Computed values

TPSS run on Ba3CaH4N4 in I4mm finished: ΔEf = -0.60 eV per atom
DFT (LDA) run on SrCaMgAsSb in Cmc2_1 (remark: doubtful: it includes the strain energy of another functional's geometry) finished: ΔEf = -1.05 eV per atom
DFT-HSE06 run on AgGeSb in F-43m (remark: doubtful: it includes the strain energy of another functional's geometry) finished: ΔEf = 0.25 eV per atom
DFT-r2SCAN run on TiSi2C3 in P3m1 finished: ΔEf = -0.27 eV per atom
DFT (LDA) run on Bi2TiO5 in Cmc2_1 finished: ΔEf = -2.05 eV per atom
PET-OMat-S (machine-learned potential) run on Cd6S3Se2Te in R3m finished: ΔEf = -0.59 eV per atom
DFT-PBEsol run on Zr2Ru3IrSi3 in Amm2 finished: ΔEf = -0.84 eV per atom
DFT (LDA) run on Zr4Te3Se in I4mm finished: ΔEf = -1.03 eV per atom
DFT-PBEsol run on Ag3SiF7 in Cm finished: ΔEf = -1.93 eV per atom
DFT-HSE06 run on RuTiAl in I4mm (remark: doubtful: it includes the strain energy of another functional's geometry) finished: ΔEf = -0.77 eV per atom
DFT-r2SCAN run on ZrTaHf2 in Fm-3m finished: ΔEf = 0.20 eV per atom
optPBE-vdW run on Cd8S2Te3Se3 in P1 finished: ΔEf = -0.56 eV per atom
DFT-HSE06 run on Pd2PtAg in P4/mmm finished: ΔEf = -0.04 eV per atom
DFT-HSE06 run on ZrAgSn in I4mm finished: ΔEf = -0.13 eV per atom
DFT-r2SCAN run on ZrMoTi2Si4 in Pm finished: ΔEf = -0.68 eV per atom
DFT-PBEsol run on Y3GaInN5 in Imm2 finished: ΔEf = -1.00 eV per atom
DFT (LDA) run on Al3GaN2As2 in Cmm2 (remark: doubtful: it includes the strain energy of another functional's geometry) finished: ΔEf = -0.60 eV per atom
r2SCAN+rVV10 run on Pb3Ge7 in R3m finished: ΔEf = 0.19 eV per atom
BLYP run on CrWMo2Pt8 in I4/mmm (remark: doubtful: it includes the strain energy of another functional's geometry) finished: ΔEf = -0.25 eV per atom
DFT-PBEsol run on Rb2SrOsO6 in Fm-3m finished: ΔEf = -1.76 eV per atom
DFT-PBEsol run on BaAu3Si in I4mm finished: ΔEf = -0.55 eV per atom
r2SCAN+SOC run on RhAl3S6 in R-3 finished: ΔEf = -1.03 eV per atom
SG4 run on In4BAs3Sb2 in R3m finished: ΔEf = 0.21 eV per atom
DFT-HSE06 run on Pb3SnS4 in P4/mmm finished: ΔEf = -0.51 eV per atom